Q: What does RPBE//r2SCAN+rVV10 give for the reaction MoF6 → MoF5* + F* on pristine (110) surface of NiAl (cell footprint 0.92 nm²) (remark: not checked against measurements; other bonds change too)?
A: The reaction energy from the separated reactants to the adsorbed products, with the surface annealed is -1.71 eV.

Task: estimate the transition-state theory on rev-vdW-DF2//r2SCAN+rVV10 result for the reaction MoCl5 → MoCl4* + Cl* at a full inhibitor layer of aniline (bound by aniline → C6H6N* + ½ H2; 3.9 per nm²), less one molecule per cell, on Mo(110), with half a layer of O in threefold hollows (2×1) (1.82 nm² cell, gas at 10 Pa) (remark: not checked against measurements; the adsorbed precursor is ionized, so this holds only at about one per cell; with estimated vibrations).
Answer: lg(r_f / s⁻¹) per site, reverse reaction excluded, T = 400 °C 4.1

Q: What does transition-state theory on optB88-vdW//r2SCAN+rVV10 give for the reaction ZnEt2 → ZnEt* + Et* (ZnEt2 = diethylzinc) on amorphous Al₂O₃ film surface with an areal OH density of 7.2/nm² (at a gas pressure of 10 Pa, in a 1.11 nm² simulation cell) (remark: r2SCAN+rVV10 missed its lab check on sticking probabilities; an approximate top, which may be no true saddle; one patch of a glass that a learned potential made; other bonds change too; the slab has a lower form; with estimated vibrations)?
A: The log10 of the surface reaction rate constant relative to the adsorbed state, k in s⁻¹, T = 250 °C is 0.6.

Q: What does transition-state theory on rev-vdW-DF2//r2SCAN+rVV10 give for the reaction OH* + Si(nBu)(OH)3 → C4H11O3Si* + H2O (Si(nBu)(OH)3 = butyltrihydroxysilane) on amorphous SiO₂ film surface with an areal OH density of 4.1/nm² (at a gas pressure of 10 Pa, in a 1.45 nm² simulation cell) (remark: this method missed its lab check on sticking probabilities; a higher saddle may lie on the way; one patch of a glass that a learned potential made; the adsorbed and transition states count from slightly different forms of the surface; the reference surface relaxed to a lower form; the slab has a lower form)?
A: The log10 of the surface reaction rate constant relative to the adsorbed state, k in s⁻¹, T = 250 °C is 0.5.

Task: estimate the transition-state theory on optB88-vdW//r2SCAN+rVV10 result for Mo(CO)6 adsorbed on a full inhibitor layer of N,N-dimethylaniline (bound by PhNMe2 → C8H10N* + ½ H2; 2.2 per nm²), less one molecule per cell, on bare TiN(100) (1.78 nm² cell, gas at 10 Pa) (remark: not checked against measurements; its electronic state is in doubt; with estimated vibrations).
Answer: log10(θ) at adsorption-desorption equilibrium for the intact molecule, 250 °C, reactions ignored -0.2

Task: estimate the transition-state theory on optB88-vdW//r2SCAN+rVV10 result for the reaction O-H* + Hf(NO3)4 → O-Hf(NO3)3* + HNO3 at a full inhibitor layer of acetic acid (bound by AcOH + OH* → C2H3O2* + H2O; 6.7 per nm²), less one molecule per cell, on amorphous HfO₂ film surface with an areal OH density of 6.7/nm² (at a gas pressure of 10 Pa, in a 1.19 nm² simulation cell) (remark: not checked against measurements; a surface atom is drawn up, over an unknown barrier; from a constrained structure, not a true saddle; one patch of a glass that a learned potential made; with estimated vibrations).
Answer: Arrhenius activation energy at 250 °C, relative to the adsorbed state 1.10 eV, log10 of the surface reaction rate constant relative to the adsorbed state, k in s⁻¹, T = 250 °C 2.6, log10 of the rate constant of the reverse reaction in s⁻¹ at 250 °C 8.7 and lg of the reactive collision probability at the surface at 250 °C -3.2

Task: estimate the r2SCAN+rVV10 result for the reaction [C2H5S2]* + Ru(tmm)(CO)3 → [C2H5S2]Ru(tmm)(CO)2* + CO (Ru(tmm)(CO)3 = tricarbonyl(trimethylenemethane)ruthenium) at a full inhibitor layer of 1,2-ethanedithiol (bound by ethanedithiol → C2H5S2* + ½ H2; 3.2 per nm²) on Ru (0001), bare (cell footprint 1.57 nm²).
Answer: reacting Ru–S bond distance at the saddle point 2.48 Å and reacting Ru–C bond distance at the saddle point 2.68 Å

Task: estimate the transition-state theory on optB88-vdW//r2SCAN+rVV10 result for the reaction [C5H7O2]* + Ru(chd)(CO)3 → [C5H7O2]Ru(chd)(CO)2* + CO (Ru(chd)(CO)3 = tricarbonyl(1,3-cyclohexadiene)ruthenium) at a full inhibitor layer of acetylacetone (enol) (bound by Hacac → C5H7O2* + ½ H2; 2.7 per nm²) on Cu (111), bare (at a gas pressure of 10 Pa, in a 1.48 nm² simulation cell) (remark: not checked against measurements; a structure isn't fully relaxed; from a constrained structure, not a true saddle; with estimated vibrations).
Answer: log10 of the surface reaction rate constant relative to the adsorbed state, k in s⁻¹, T = 250 °C -5.4

Q: What does transition-state theory on optB88-vdW//r2SCAN+rVV10 give for the reaction Ru(EtCp)2 → C14H17Ru* + H* (by C-H scission, on the surface's metal atoms; Ru(EtCp)2 = bis(ethylcyclopentadienyl)ruthenium) at a full inhibitor layer of (dimethylamino)trimethylsilane (bound by SiMe3(NMe2) → SiC5H14N* + ½ H2; 2.0 per nm²) on pristine tetragonal W₂N(001) adopting the β-Mo₂N structure (at a gas pressure of 10 Pa, in a 1.46 nm² simulation cell) (remark: not checked against measurements; its electronic state is in doubt; the slab has a lower form; the top may be a constrained point on the way into the layer; with estimated vibrations)?
A: The Arrhenius activation energy at 250 °C, relative to the adsorbed state is 1.49 eV, the log10 of the surface reaction rate constant relative to the adsorbed state, k in s⁻¹, T = 250 °C is -2.6, the log10 of the rate constant of the reverse reaction in s⁻¹ at 250 °C is 9.3 and the lg of the reactive collision probability at the surface at 250 °C is -9.9.

Q: What does HSE06-D3(BJ)//r2SCAN+rVV10 give for the reaction Ge-H* + RuO4 → Ge-(RuO4·H)* on Si0.5Ge0.5(100), with OH on each dimer's Si and H on its Ge, on alternate sides of the row (1.22 nm² cell) (remark: r2SCAN+rVV10 missed its lab check on barriers; its electronic state is in doubt; one random arrangement of the alloy)?
A: The ΔE_TS (vs. separated reactants) is -0.58 eV.

Q: What does transition-state theory on rev-vdW-DF2//r2SCAN+rVV10 give for the reaction Mo(MeCp)(CO)2(NO) → Mo(MeCp)(CO)(NO)* + CO* (Mo(MeCp)(CO)2(NO) = dicarbonyl(methylcyclopentadienyl)(nitrosyl)molybdenum) at a full inhibitor layer of butanethiol (bound by BuSH → C4H9S* + ½ H2; 6.1 per nm²) on W (110), bare (at a gas pressure of 10 Pa, in a 1.48 nm² simulation cell) (remark: not checked against measurements; from a constrained structure, not a true saddle; the inhibitors move aside, over an unknown barrier; the top may be a constrained point on the way into the layer; with estimated vibrations)?
A: The log10 of the surface reaction rate constant relative to the adsorbed state, k in s⁻¹, T = 250 °C is -43.0.

Q: What does transition-state theory on optB88-vdW//r2SCAN+rVV10 give for the reaction Ru(dmbd)(CO)3 → Ru(dmbd)(CO)2* + CO (Ru(dmbd)(CO)3 = tricarbonyl(2,3-dimethylbutadiene)ruthenium) on hydroxylated hexagonal La₂O₃(0001) (10.0 OH/nm²) (at a gas pressure of 10 Pa, in a 1.20 nm² simulation cell) (remark: r2SCAN+rVV10 missed its lab check on sticking probabilities; a lower path may exist; the slab has a lower form; the surface has many forms, and lower ones may exist)?
A: The log10 of the net rate per site in s⁻¹ at 150 °C, ignoring competing reactions is -7.7, the log10 of the net rate per site in s⁻¹ at 250 °C, ignoring competing reactions is -6.5, the log10 of the net rate per site in s⁻¹ at 350 °C, ignoring competing reactions is -5.7 and the log10 of the net rate per site in s⁻¹ at 450 °C, ignoring competing reactions is -5.1.

Q: What does transition-state theory on optB88-vdW//r2SCAN+rVV10 give for the reaction Mo(CO)6 → Mo(CO)5* + CO on H-terminated Ge(100)-(2×1), one H per surface dimer atom (at a gas pressure of 10 Pa, in a 1.28 nm² simulation cell) (remark: r2SCAN+rVV10 missed its lab check on sticking probabilities)?
A: The Arrhenius activation energy at 250 °C, relative to the adsorbed state is 1.29 eV, the log10 of the surface reaction rate constant relative to the adsorbed state, k in s⁻¹, T = 250 °C is 1.3, the log10 of the rate constant of the reverse reaction in s⁻¹ at 250 °C is 7.1 and the lg of the reactive collision probability at the surface at 250 °C is -11.2.

Task: estimate the transition-state theory on r2SCAN+rVV10 result for tetrakis(dimethylamido)hafnium adsorbed on hydroxylated rutile SnO2(110), with 4.7 terminal OH and 4.7 bridging OH per nm² (1.29 nm² cell, gas at 10 Pa) (remark: not checked against measurements; a lower, reacted state exists; an electron probably moves on adsorption; sensitive to the slab's thickness).
Answer: log10(θ) at adsorption-desorption equilibrium for the intact molecule, 250 °C, reactions ignored -5.8

Q: What does rev-vdW-DF2//r2SCAN+rVV10 give for MoCl5 adsorbed on a full inhibitor layer of trimethoxy(propyl)silane (bound by Si(nPr)(OMe)3 + H* → SiC5H13O2* + CH4O; 2.3 per nm²), less one molecule per cell, on hydroxylated m-ZrO₂(1̄11) slab carrying 4.5 bridging OH per nm² (cell footprint 1.33 nm²) (remark: not checked against measurements)?
A: The molecular adsorption energy (negative if bound) is -1.27 eV.

Task: estimate the RPBE//r2SCAN+rVV10 result for the reaction C6H9* + H2O → hexyne + OH* at a full inhibitor layer of 3-hexyne (bound by hexyne → C6H9* + ½ H2; 3.4 per nm²) on Co (0001), bare (cell footprint 1.47 nm²) (remark: r2SCAN+rVV10 missed its lab check on layers' densities and losses).
Answer: ΔE, separated reactants → adsorbed products 0.43 eV, E(separated products) − E(separated reactants) -0.92 eV and E_des of the gaseous product -1.35 eV

Task: estimate the transition-state theory on optB88-vdW//r2SCAN+rVV10 result for the reaction O-H* + Ru(EtCp)2 → O-Ru(EtCp)* + EtCpH (Ru(EtCp)2 = bis(ethylcyclopentadienyl)ruthenium) at a full inhibitor layer of butanethiol (bound by BuSH + OH* → C4H9S* + H2O; 5.5 per nm²), less one molecule per cell, on ZnO(0001) (wurtzite, hydroxylated, bridging OH 5.6/nm²) (at a gas pressure of 10 Pa, in a 1.44 nm² simulation cell) (remark: not checked against measurements; from a constrained structure, not a true saddle; the polar slab has an unscreened field; with estimated vibrations).
Answer: Arrhenius activation energy at 250 °C, relative to the adsorbed state 4.53 eV, log10 of the surface reaction rate constant relative to the adsorbed state, k in s⁻¹, T = 250 °C -30.7 and lg of the reactive collision probability at the surface at 250 °C -42.6

Task: estimate the HSE06-D3(BJ)//r2SCAN+rVV10 result for the reaction MoCl5 → MoCl4* + Cl* at a full inhibitor layer of pyridine (bound by pyridine → C5H4N* + H*; 2.0 per nm²), less one molecule per cell, on amorphous MoO₃ with 4.1 × 10¹⁴ OH/cm² (model of Mo native oxide) (cell footprint 1.46 nm²) (remark: not checked against measurements; in the adsorbed product the ligand only bridges to the surface; one patch of a glass that a learned potential made).
Answer: ΔE, separated reactants → adsorbed products -1.61 eV